compound  space group  case  functional  volume [Å³/atom]
Cu2MgSSe3Si  P1  ordered, space group P1, 50% unlike pairs  DFT (PBEsol)  20.7